According to HISS, the Y_Al-v_O associate in corundum (aluminum(III) oxide) (overall spin moment 1 μB when the defect charge is +1, 0 μB when it is 0) (remark: such values missed their lab check) has an emission FWHM at 0 K for electron capture in charge state +1 of 0.76 eV and an emission FWHM at 0 K for hole capture in charge state 0 of 0.79 eV.
At the r2SCAN meta-GGA level, an In atom (bonded to 5 O; to 6 O without the defect; 2.62 Å from the defect) at an O vacancy (charge 0; the missing O was bonded to 3 In; nearest metals In at 1.9 Å, In at 2.0 Å, In at 2.6 Å, Ga at 2.7 Å and Ga at 3.2 Å) in amorphous phase of In-Ga-Zn-O with 2:1:3 cation stoichiometry (remark: not checked against measurements; a learned potential made the glass; with the core hole its sign may differ) shows an In 1s binding energy shift without final-state effects, relative to the In average in the defect-free film of 0.10 eV and an initial-state indium 1s core-electron binding energy minus that of the same atom without the defect of 0.24 eV.
At the PBEsol on HSE06 geometries level, Co on Ge's site in rutile GeO2 (space group P42/mnm) (charge 0, spin 1/2, about D2h symmetry, nucleus: Ge with 6 O at 1.87 to 1.92 Å, 3.42 Å from the atom with the most spin, mean of 4 alike) shows a CQ(⁷³Ge) of 16.1 MHz and a Voronoi atomic spin population ρ of -0.001 electrons.
According to r²SCAN on r²SCAN+rVV10 geometries, a surface O atom (bonded to Si; accepting an H bond from F; 0.1 Å above the adsorbate-free surface's top heavy atom) beside reacted atomic F (turned into HF (with H from the slab, with no bond to the surface)) on α-cristobalite SiO2(101) slab with single (Q3) silanols at a coverage of 4.9 nm⁻² (coverage 0.61 × 10¹⁴ cm⁻²) (remark: other products may be lower; less sure, as electrons probably drifted into a level that the hole pulls down) has a Bader charge on O in the core-hole state, including the charge of the hole of -0.79 e and a spin magnetic moment localised on the oxygen site with the core-level vacancy present of 0.05 Bohr magnetons.
According to HSE06-D3(BJ) on r²SCAN+rVV10 geometries, one N2 molecule on free-standing monolayer 1H-WS2 with two S vacancies on opposite faces, placed as close as they can be (activated complex for permeation) (remark: the top is a crossing of two spin states, not a saddle; the spin crossing may be too high; the gas bonds to the opening on its way, and may stay there; the molecule splits and forms again on the way; the molecule can also react with the sheet) has a calculated electronic bandgap at the Gamma point (periodic sheet, 79 atoms) of 1.05 eV.
At the r2SCAN meta-GGA level, an O atom (bonded to 2 Ga and 2 Zn; 3.52 Å from the defect) at an O vacancy holding two H (charge +2; as one H on metal and a hydroxyl; the missing O was bonded to 1 Ga and 3 Zn; nearest metals Ga at 1.6 Å, Zn at 2.1 Å, Zn at 2.1 Å, Zn at 2.6 Å and In at 3.4 Å) in amorphous phase of In-Ga-Zn-O with 1:3:6 cation stoichiometry (remark: such values missed their lab check; a learned potential made the glass) shows a ¹⁷O QCC (C_Q) of -2.31 MHz and an EFG asymmetry parameter η of 0.84.
At the DFT (PBEsol) level, the band of the bend of SH bonded to Hf and Zn (the 3rd highest in wavenumber of 4 such; one mode per cell) at the reacting site after the step S-H* + HfCl4 → S-HfCl3* + HCl on zincblende ZnS(110) surface with one H2S adsorbed per surface Zn atom and 1/3 of the molecules dissociated to SH + H (1.2 nm² surface cell) (remark: the product may have lower forms) shows a harmonic frequency of 441 cm^-1.
At the r²SCAN+rVV10 level, isolated Ru atom on free-standing monolayer h-BN with a 55-77 Stone-Wales defect (most stable binding configuration) (remark: the atom heals the defect) shows a z coordinate relative to the sheet's mid-plane of 1.80 Å, a Bader charge on the Ru atom of 0.23 e, a Ru magnetic moment (Hirshfeld) of 1.86 Bohr magnetons, a M_tot of 2 Bohr magnetons, a shortest ruthenium–boron distance of 2.29 Å and a shortest ruthenium–nitrogen distance of 2.35 Å.